Calculated properties

Calculations on a N atom occupying an O lattice site complexed with an Al atom occupying a Hf lattice site in monoclinic hafnium dioxide (charge -1, spin 1/2, on the O site with 3 Hf at a mean 2.08 Å, about C1 symmetry, nucleus: O with 1 Al at 1.85 Å and 2 Hf at 2.02 to 2.12 Å, 2.73 Å from the atom with the most spin) with HSE06 (remark: this charge is never the stable one) yield an isotropic ¹⁷O HFCC of -6.55 MHz, a ¹⁷O dipolar hyperfine coupling T (A∥ = a_iso + 2T) of -2.82 MHz, a ¹⁷O nuclear quadrupole coupling e²Qq/h of -1.03 MHz, a quadrupolar asymmetry parameter η_Q of 0.85, a spin density integrated over the atom's Voronoi cell of 0.016 electrons and a l = 0 projected spin population in the atom's PAW sphere of 0.001 electrons.
Calculations on an O monovacancy complexed with a C atom occupying an O lattice site in α-aluminium oxide (charge -1, spin 1/2, about C1 symmetry, nucleus: O with 4 Al at 1.88 to 1.99 Å, 1.95 Å from the atom with the most spin) with HSE06 yield an isotropic ¹⁷O HFCC of -26.8 MHz, a ¹⁷O dipolar hyperfine coupling T (A∥ = a_iso + 2T) of -3.66 MHz, a ¹⁷O nuclear quadrupole coupling e²Qq/h of 2.74 MHz, a quadrupolar asymmetry parameter η_Q of 0.78, a spin density integrated over the atom's Voronoi cell of 0.025 electrons and a l = 0 projected spin population in the atom's PAW sphere of 0.003 electrons.
With r²SCAN on HSE06 geometries, we obtain for an O monovacancy complexed with a C atom occupying a Si lattice site in alpha-quartz silicon dioxide [P3221] (charge -1, spin 1/2, about C1 symmetry, nucleus: O with 1 C at 1.38 Å and 1 Si at 1.64 Å, 1.38 Å from the atom with the most spin) (remark: in a test radical the isotropic part was over 25% off the all-electron value) an isotropic ¹⁷O HFCC of -33.8 MHz and a ¹⁷O dipolar hyperfine coupling T (A∥ = a_iso + 2T) of -12.4 MHz.
With DD-PBE0 on HSE06 geometries, we obtain for an Al atom occupying a Ge lattice site in rutile germanium oxide [P42/mnm] (charge 0, spin 1/2, about Cs symmetry, nucleus: O with 3 Ge at 1.89 to 1.90 Å, 2.66 Å from the atom with the most spin, mean of 2 alike) an isotropic ¹⁷O HFCC of -2.65 MHz, a ¹⁷O dipolar hyperfine coupling T (A∥ = a_iso + 2T) of -5.08 MHz, a ¹⁷O nuclear quadrupole coupling e²Qq/h of 7.62 MHz and a spin density integrated over the atom's Voronoi cell of 0.025 electrons.
Calculations on a vacancy of Mg in MgO [Fm-3m] (charge -1, spin 1/2, about C4v symmetry, nucleus: O with 5 Mg at 2.14 to 2.22 Å, with the most spin) with PBEsol on HSE06 geometries (remark: HSE06, which gave the structure, may spread the hole too far) yield an isotropic ¹⁷O HFCC of -22.7 MHz, a ¹⁷O dipolar hyperfine coupling T (A∥ = a_iso + 2T) of -66.0 MHz, a ¹⁷O nuclear quadrupole coupling e²Qq/h of -7.61 MHz and a spin density integrated over the atom's Voronoi cell of 0.451 electrons.
With DD-PBE0 on HSE06 geometries, we obtain for an Al atom occupying a Zr lattice site in ordered Hf0.5Zr0.5O2 [Pc] (polar orthorhombic phase, Hf and Zr in alternate (001) planes, charge +1, spin 1, about C1 symmetry, nucleus: O with 2 Zr at 2.00 to 2.25 Å and 1 Hf at 2.13 Å, 2.69 Å from the atom with the most spin) (remark: a lower, rearranged state exists) an isotropic ¹⁷O HFCC of -4.30 MHz, a ¹⁷O dipolar hyperfine coupling T (A∥ = a_iso + 2T) of -4.38 MHz, a ¹⁷O nuclear quadrupole coupling e²Qq/h of 1.57 MHz and a spin density integrated over the atom's Voronoi cell of 0.049 electrons.
With r²SCAN on HSE06 geometries, we obtain for an Au atom occupying a Zn lattice site in wurtzite zinc(II) oxide (charge +2, spin 1/2, about Cs symmetry, nucleus: O with 4 Zn at 1.94 to 1.98 Å, 3.09 Å from the atom with the most spin, mean of 2 alike) (remark: in a test radical the isotropic part was over 25% off the all-electron value) an isotropic ¹⁷O HFCC of -5.96 MHz and a ¹⁷O dipolar hyperfine coupling T (A∥ = a_iso + 2T) of -6.59 MHz.
With DD-PBE0 on HSE06 geometries, we obtain for a Li atom occupying a Zn lattice site complexed with a F atom occupying an O lattice site in indium gallium zinc oxide [P2/m] (Ga and Zn ordered in rows, charge +1, spin 1/2, on the O site with 3 In and 1 Zn at a mean 2.12 Å, about Cs symmetry, nucleus: O with 2 Ga at 1.91 to 2.09 Å and 2 Zn at 1.98 to 2.02 Å, 2.69 Å from the atom with the most spin, mean of 2 alike) an isotropic ¹⁷O HFCC of -6.05 MHz, a ¹⁷O dipolar hyperfine coupling T (A∥ = a_iso + 2T) of -7.78 MHz, a ¹⁷O nuclear quadrupole coupling e²Qq/h of -2.27 MHz and a spin density integrated over the atom's Voronoi cell of 0.041 electrons.
With r²SCAN on HSE06 geometries, we obtain for a N atom occupying an O lattice site in zircon-type ZrSiO4 (charge 0, spin 1/2, about Cs symmetry, nucleus: O with 1 Si at 1.63 Å and 2 Zr at 2.13 to 2.27 Å, 3.07 Å from the atom with the most spin, mean of 2 alike) (remark: in a test radical the isotropic part was over 25% off the all-electron value) an isotropic ¹⁷O HFCC of -2.29 MHz and a ¹⁷O dipolar hyperfine coupling T (A∥ = a_iso + 2T) of -1.78 MHz.
With r²SCAN on HSE06 geometries, we obtain for In on Si's site next to interstitial O in diamond cubic Si [Fd-3m] (charge 0, spin 1/2, about Cs symmetry, nucleus: O with 2 Si at 1.62 to 1.64 Å, part of the defect, 1.62 Å from the atom with the most spin) (remark: in a test radical the isotropic part was over 25% off the all-electron value) an isotropic ¹⁷O HFCC of -39.1 MHz and a ¹⁷O dipolar hyperfine coupling T (A∥ = a_iso + 2T) of -6.70 MHz.
Calculations on a Ni atom occupying an In lattice site in bixbyite indium sesquioxide [Ia-3] (charge 0, spin 1/2, on the In site with 6 O at a mean 2.18 Å, about Ci symmetry, nucleus: O with 1 Ni at 1.96 Å and 3 In at 2.19 to 2.25 Å, 1.96 Å from the atom with the most spin, mean of 2 alike) with HSE06 yield an isotropic ¹⁷O HFCC of -9.22 MHz, a ¹⁷O dipolar hyperfine coupling T (A∥ = a_iso + 2T) of 4.94 MHz, a ¹⁷O nuclear quadrupole coupling e²Qq/h of -4.61 MHz, a quadrupolar asymmetry parameter η_Q of 0.37, a spin density integrated over the atom's Voronoi cell of -0.039 electrons and a l = 0 projected spin population in the atom's PAW sphere of 0.001 electrons.
Calculations on a Ge atom occupying a Ti lattice site in anatase titania (charge +1, spin 1/2, about Cs symmetry, nucleus: O with 1 Ge at 1.88 Å and 2 Ti at 1.93 to 2.04 Å, 2.64 Å from the atom with the most spin, mean of 2 alike) with HSE06 yield an isotropic ¹⁷O HFCC of -7.37 MHz, a ¹⁷O dipolar hyperfine coupling T (A∥ = a_iso + 2T) of -6.76 MHz, a ¹⁷O nuclear quadrupole coupling e²Qq/h of -3.94 MHz, a quadrupolar asymmetry parameter η_Q of 0.17, a spin density integrated over the atom's Voronoi cell of 0.036 electrons and a l = 0 projected spin population in the atom's PAW sphere of 0.001 electrons.
With HSE06, we obtain for N on O's site in rutile SnO2 [P42/mnm] (charge +3, spin 1, about C1 symmetry, nucleus: O with 3 Sn at 2.05 to 2.09 Å, 2.55 Å from the atom with the most spin) (remark: this charge is never the stable one) an isotropic ¹⁷O HFCC of -8.07 MHz, a ¹⁷O dipolar hyperfine coupling T (A∥ = a_iso + 2T) of -4.58 MHz, a ¹⁷O nuclear quadrupole coupling e²Qq/h of 6.54 MHz, a quadrupolar asymmetry parameter η_Q of 0.37, a spin density integrated over the atom's Voronoi cell of 0.050 electrons and a l = 0 projected spin population in the atom's PAW sphere of 0.002 electrons.
Calculations on a Si monovacancy complexed with O on the N site in sinoite (disilicon dinitride oxide) (charge -2, spin 1/2, about C1 symmetry, nucleus: O with 2 Si at 1.63 to 1.67 Å, 2.63 Å from the atom with the most spin) with DD-PBE0 on HSE06 geometries yield an isotropic ¹⁷O HFCC of -2.47 MHz, a ¹⁷O dipolar hyperfine coupling T (A∥ = a_iso + 2T) of -2.10 MHz, a ¹⁷O nuclear quadrupole coupling e²Qq/h of -5.99 MHz and a spin density integrated over the atom's Voronoi cell of 0.009 electrons.
Calculations on an oxygen divacancy in hafnon (hafnium orthosilicate) (charge -1, spin 1/2, about C1 symmetry, nucleus: O with 1 Si at 1.70 Å and 2 Hf at 2.09 to 2.22 Å, 4.15 Å from the atom with the most spin) with HSE06 (remark: this charge is never the stable one) yield an isotropic ¹⁷O HFCC of -16.8 MHz, a ¹⁷O dipolar hyperfine coupling T (A∥ = a_iso + 2T) of -1.43 MHz, a ¹⁷O nuclear quadrupole coupling e²Qq/h of -3.02 MHz, a quadrupolar asymmetry parameter η_Q of 0.83, a spin density integrated over the atom's Voronoi cell of 0.012 electrons and a l = 0 projected spin population in the atom's PAW sphere of 0.002 electrons.